[r2SCAN+D3(BJ)] hexagonal WRe₂S₆ (No. 187): E_f = -0.57 eV atom⁻¹
[MACE-MPA-0 (machine-learned potential)] orthorhombic NbCuAl (No. 74) (remark: without LO-TO splitting): highest Γ-point phonon frequency = 447 cm-1